Simulation summary

Au1 Hf1 In1 in Cmcm, #63
functional: rSCAN
remark: doubtful: it includes the strain energy of another functional's geometry
E − E(F-43m): 114.6 meV/atom

Al1 Au1 Hf1 in P-6m2, #187
functional: DFT-LDA
remark: doubtful: it includes the strain energy of another functional's geometry
E − E(F-43m): -34.21 meV/atom

Cu1 In1 Sn1 in P4/nmm, #129
functional: r2SCAN meta-GGA
remark: doubtful
E − E(F-43m): 8.34 meV/atom

Ge1 Hf1 Pt1 in Pnma, #62
functional: rev-vdW-DF2
E − E(F-43m): 85.77 meV/atom